Simulation summary

A C atom (in C4H13N2Zr; bonded to 3 H and N; C-N 1.44 Å) of the adsorbed product of the step O-Zr(NMe2)3* → O-ZrH(NMe2)2* + MeN=CH2 (earlier: Zr(NMe2)4 binds at O-H and loses NMe2 as HNMe2) on OH-terminated α-cristobalite SiO2(101) bearing 4.9 single Si–OH groups per square nanometer (surface coverage 0.61 nm⁻²) was studied in PBEsol ΔSCF on r2SCAN+rVV10 geometries (remark: its lab check passed, but had no case like this; the product may have lower forms), where its BE(C 1s) relative to E_vac of the surface prior to adsorption (single-line experimental calibration) equals 291.41 eV.

Within RPBE ΔSCF on r2SCAN+rVV10 geometries, a C atom (in C4H12NSi; bonded to 3 H and N; one of 2 alike) of reacted SiMe3(NMe2) (split into C4H12NSi (on Mo) and CH3 (on Mo)) on clean Mo(110) (surface coverage 0.89 nm⁻²) (remark: its lab check passed, but had no case like this; other products may be lower) is found to have a C 1s binding energy (referenced to the Fermi level, calibrated to one measured line) of 285.60 eV.

Within PBEsol ΔSCF on r2SCAN+rVV10 geometries, a C atom (bonded to 3 H and C; one of 4 alike) of intact adsorbed Si(OEt)4 on hydroxylated m-HfO2(-111) with terminal and bridging OH coverages of 2.3 and 2.3 nm⁻² (surface coverage 0.76 nm⁻²) (remark: its lab check passed, but had no case like this) is found to have a BE(C 1s) relative to E_vac of the surface prior to adsorption (single-line experimental calibration) of 289.69 eV.

A C atom (bonded to 3 H and In, and to Al of the surface) of intact adsorbed InMe3 on amorphous Al2O3 with 7.2 F per nm² (coverage 0.90 per nm²) was studied in r2SCAN ΔSCF on r2SCAN+rVV10 geometries (remark: its lab check passed, but had no case like this; one small patch, and a learned potential made the glass; the surface is metastable, as it has a lower form; at best metastable, as a reacted form is lower; a bond of the surface opens), where its BE(C 1s) relative to E_vac of the surface prior to adsorption (single-line experimental calibration) equals 290.42 eV.

A C atom (bonded to 3 H and N; one of 2 alike) of intact adsorbed HNMe2 on bare a-InGaZnO4 (surface coverage 0.86 nm⁻²) was studied in PBEsol ΔSCF on r2SCAN+rVV10 geometries (remark: its lab check passed, but had no case like this; one small patch, and a learned potential made the glass), where its BE(C 1s) relative to E_vac of the surface prior to adsorption (single-line experimental calibration) equals 291.91 eV.

A C atom (in C5H2F5O2; bonded to 2 C and O; one of 2 alike) of reacted hexafluoroacetylacetone (enol) (split into C5H2F5O2 (on Ti) and F (on Ti)) on pristine TiN (100) facet (surface coverage 0.86 nm⁻²) was studied in r2SCAN ΔSCF on r2SCAN+rVV10 geometries (remark: its lab check passed, but had no case like this; other products may be lower), where its C 1s binding energy (referenced to the Fermi level, calibrated to one measured line) equals 287.09 eV.

Within HSE06 ΔSCF on r2SCAN+rVV10 geometries, a C atom (in C3H7O; bonded to H, O and 2 C) of reacted acetone (turned into C3H7O (with H from the slab, on Si)) on dimerized Si(100) (2×1) fully covered by OH/H pairs, one per dimer, with the OH groups in line along one side of the row (surface coverage 0.85 nm⁻²) (remark: other products may be lower) is found to have a BE(C 1s) relative to E_vac of the surface prior to adsorption (single-line experimental calibration) of 290.70 eV.

Within RPBE ΔSCF on r2SCAN+rVV10 geometries, a C atom (in C6H5S; bonded to H and 2 C, and to Ru of the surface; C-C 1.44 to 1.45 Å, C-surface Ru 2.20 Å; one of 3 alike) of reacted PhSH (split into C6H5S (on O and Ru) and H (on Ru)) on Ru(0001)-(2×2) with 0.25 ML of O in hcp sites (surface coverage 0.99 nm⁻²) (remark: its lab check passed, but had no case like this; other products may be lower) is found to have a C 1s binding energy (referenced to the Fermi level, calibrated to one measured line) of 283.93 eV.